First-principles data

Compound; Method; Magnetic moment [μB/atom]
low-temperature monoclinic BiPO4; r2SCAN+rVV10; 0.00